Computed values

## BaPd₂P₂ (space group No. 123), r2SCAN-relaxed structure
PBEsol + Boltzmann transport with a constant mean free path results
remark: not checked against measurements
transverse Lorentz-force magnetoresistance Δρ/ρ (mean over three axes, B × MFP = 100 T nm): 0.45 %
transverse Lorentz-force magnetoresistance Δρ/ρ (mean over three axes, B × MFP = 1000 T nm): 13 %
orbital LMR at B × MFP = 100 T nm (mean of three axes): 0.11 %
orbital LMR at B × MFP = 1000 T nm (mean of three axes): 2.4 %